Calculated properties

Compound  Space group  Theory  Result
In12Ga6Ge  R-3  r²SCAN  In 5s electron count per atom (filled states) 1.2; occupied In 5s band center relative to the Fermi level -4.72 eV; In 5p electron count per atom (filled states) 1.7; occupied In 5p band center relative to the Fermi level -3.49 eV; Ga 4s electron count per atom (filled states) 1.2; occupied Ga 4s band center relative to the Fermi level -5.54 eV
LaPtCuIn2  P4/nmm  r²SCAN  Cu 3d electron count per atom (filled states) 9.7; occupied Cu 3d band center relative to the Fermi level -3.01 eV; In 5s electron count per atom (filled states) 1.2; occupied In 5s band center relative to the Fermi level -5.80 eV; In 5p electron count per atom (filled states) 2.2; occupied In 5p band center relative to the Fermi level -2.63 eV
Mn2CuSn2  Pmma  r²SCAN  Mn 3d electron count per atom (filled states) 5.8; occupied Mn 3d band center relative to the Fermi level -2.80 eV; Cu 3d electron count per atom (filled states) 9.8; occupied Cu 3d band center relative to the Fermi level -3.04 eV; Sn 5s electron count per atom (filled states) 1.5; occupied Sn 5s band center relative to the Fermi level -7.89 eV
La2Ni8RhAl  Cmmm  r²SCAN  La 5d electron count per atom (filled states) 2.5; occupied La 5d band center relative to the Fermi level -2.79 eV; La 4f electron count per atom (filled states) 0.2; occupied La 4f band center relative to the Fermi level -1.80 eV; Ni 3d electron count per atom (filled states) 8.8; occupied Ni 3d band center relative to the Fermi level -1.78 eV
Y8MnIn3  P6_3mc  r²SCAN  Y 4d electron count per atom (filled states) 2.0; occupied Y 4d band center relative to the Fermi level -1.42 eV; Mn 3d electron count per atom (filled states) 5.4; occupied Mn 3d band center relative to the Fermi level -3.33 eV; In 5s electron count per atom (filled states) 1.2; occupied In 5s band center relative to the Fermi level -5.81 eV
Y5In2Bi2  Cmce  r²SCAN+rVV10  Bi 6s electron count per atom (filled states) 1.6; occupied Bi 6s band center relative to the Fermi level -11.28 eV; Bi 6p electron count per atom (filled states) 3.8; occupied Bi 6p band center relative to the Fermi level -2.81 eV
SrHfO3  Imma  r²SCAN  Hf 5d electron count per atom (filled states) 1.8; Hf 5d-band center vs. VBM (occupied states) -2.72 eV; O 2p electron count per atom (filled states) 5.1; O 2p-band center vs. VBM (occupied states) -1.67 eV
UPt4Au  F-43m  r²SCAN  U 6d electron count per atom (filled states) 2.8; occupied U 6d band center relative to the Fermi level -3.51 eV; U 5f electron count per atom (filled states) 2.9; occupied U 5f band center relative to the Fermi level -0.78 eV; Pt 5d electron count per atom (filled states) 8.9; occupied Pt 5d band center relative to the Fermi level -3.43 eV